| Formula | System | Method | Remark | Result |
|---|---|---|---|---|
| amorphous Al2O3 with 7.2 OH per nm² | reaction O-[C3H9Si]* + AlMe3 → O-AlMe2* + [C3H9Si]Me (AlMe3 = trimethylaluminium) at a full inhibitor layer of (dimethylamino)trimethylsilane (bound by SiMe3(NMe2) + H* → SiC3H9* + C2H7N; 2.7 per nm²), less one molecule per cell,, 1.11 nm² cell, gas at 10 Pa | transition-state theory on optB88-vdW//r2SCAN+rVV10 | not checked against measurements; from a constrained structure, not a true saddle; one patch of a glass that a learned potential made; the slab has a lower form; with estimated vibrations | log₁₀ of the net reaction rate per surface site (s⁻¹) at 150 °C, side reactions ignored -12.2; log₁₀ of the net reaction rate per surface site (s⁻¹) at 250 °C, side reactions ignored -7.4; log₁₀ of the net reaction rate per surface site (s⁻¹) at 350 °C, side reactions ignored -4.3 |
| clean Cu(111) | reaction nPrCOOH → C4H7O2* + H* (by O-H scission; nPrCOOH = butanoic acid), cell footprint 0.88 nm², gas pressure set to 10 Pa | transition-state theory on optB88-vdW//r2SCAN+rVV10 | r2SCAN+rVV10 missed its lab check on sticking probabilities; assumes that the H is carried off | log₁₀ of the net reaction rate per surface site (s⁻¹) at 150 °C, side reactions ignored 1.0; log₁₀ of the net reaction rate per surface site (s⁻¹) at 250 °C, side reactions ignored 0.8; log₁₀ of the net reaction rate per surface site (s⁻¹) at 350 °C, side reactions ignored 0.7; log₁₀ of the net reaction rate per surface site (s⁻¹) at 450 °C, side reactions ignored 0.7 |